Calculated properties

PBE0-D3(BJ)/SMD//B3LYP-D4 run on the aqueous cleavage of the Si-Si bond of Si(OH)3-Si(GeH3)3 (a cluster model of SiGe) by F⁻, 3 further explicit waters, etchant at 1 mol/L, associative path (remark: this method missed its lab check) finished: ΔG of the reactant complex vs. separated reactants (25 °C) = 11.0 kJ/mol, ΔG‡(TS1) vs. separated reactants (Si–F formation, 25 °C) = 46.5 kJ/mol, ΔG(INT1, adduct) at 25 °C relative to separated reactants = 28.5 kJ/mol, G_rel of the second TS (Si–Si bond rupture, 25 °C, zero at the isolated reactants) = 36.4 kJ/mol, Gibbs energy of the 2nd intermediate with respect to the infinitely separated reactants at 25 °C (bond ruptured, new group attached to the centre) = -1.0 kJ/mol, free energy of the H-transfer transition state TS3 relative to the isolated reactants at 25 °C = 12.0 kJ/mol